{"formula": "aluminum (Al)", "sg": "#225", "case": "Te substituting for Al at the unstable stacking fault for 1/6[11-2] slip on (111)", "xc": "r2SCAN", "remark": "not checked against measurements", "segregation energy at the site closest to the fault plane (negative = bound) [eV]": -0.254, "change in fault energy per 1% of sites, estimated for a dilute random solid solution [mJ/m²]": -14.8}